GeI₂ (space group P3̄m1, no. 164), sheet, 2 layers thick / DFT (LDA) / ionization energy: 5.79 eV
CsHS (space group I4/m, no. 87), (101) facet, t_film = 18.0 Å / hybrid DFT (HSE06) / ionization energy: 5.08 eV
MgAl₂Se₄, In dopant on an Al site in a sheet, 1 in every 8 substituted / DFT (PBEsol) / ionization energy: 4.99 eV
PtSSe (space group C2/m, no. 12), sheet, 3 layers thick / rVV10 / ionization energy: 5.39 eV